With r2SCAN ΔSCF, we obtain for B on Ga's site next to Mg on Ga's site in zinc-blende GaAs (space group F-43m) (charge -1, atom: As with 1 B at 2.13 Å, 2 Ga at 2.46 Å and 1 Mg at 2.56 Å, 2.1 Å from the defect) (remark: such values missed their lab check; one k-point can split like atoms by about 0.3 eV) a core-level As 3d binding-energy shift (relative to the perfect crystal) of -0.44 eV, an initial-state part of the As 3d shift (relative to the perfect crystal) of -0.52 eV and a final-state (screening) part of the As 3d shift (relative to the perfect crystal) of 0.08 eV.
Calculations on As on Ge's site next to a vacancy of Ge in diamond-cubic Ge (space group Fd-3m) (at the measured lattice, charge -1, atom: As with 3 Ge at 2.48 Å, part of the defect) with r2SCAN ΔSCF (remark: such values missed their lab check; the ground state's spin is unsure; one k-point can split like atoms by about 0.3 eV) yield a core-level As 3d binding-energy shift (relative to As on Ge's site at charge +1) of -1.14 eV, an initial-state part of the As 3d shift (relative to As on Ge's site at charge +1) of -1.20 eV and a final-state (screening) part of the As 3d shift (relative to As on Ge's site at charge +1) of 0.06 eV.
With HSE06 ΔSCF on r2SCAN geometries, we obtain for the Ag_{Ga} defect in CuAu-I ordered In₀.₅Ga₀.₅As (In and Ga in alternate (001) planes (the real alloy is mostly random), charge 0, atom: As with 1 Ga at 2.42 Å, 1 Ag at 2.56 Å and 2 In at 2.61 Å, 2.6 Å from the defect) (remark: such values missed their lab check; the ground state's spin is unsure; one k-point can split like atoms by about 0.3 eV; less sure, as charge may have moved towards the hole) a core-level As 3d binding-energy shift (relative to the perfect crystal) of -0.45 eV.
With r2SCAN ΔSCF on HSE06 geometries, we obtain for an As atom (bonded to 3 As at 2.47 to 2.49 Å; 0.1 Å from the defect's centre; 8.4 Å into the In0.5Ga0.5As from the interface) at a Ga vacancy (charge +1; 8.4 Å into the In0.5Ga0.5As from the interface) in a stack of Al₂O₃/In₀.₅Ga₀.₅As(001) stack (As-terminated substrate) (remark: atoms' shifts narrowly missed their lab check; one small model of the interface; the alloy is an ordered stand-in; atoms move off their sites) a core-level As 3d binding-energy shift (relative to the mean line inside the In0.5Ga0.5As without the defect) of 1.39 eV.
Calculations on As_{Ge}–As_{Ge} in rutile germanium dioxide (space group P4₂/mnm) (charge 0, atom: As with 6 O at 1.94 to 2.14 Å, part of the defect) with HSE06 ΔSCF on r2SCAN geometries (remark: such values missed their lab check) yield a core-level As 3d binding-energy shift (relative to As on Ge's site at charge +1) of -2.47 eV.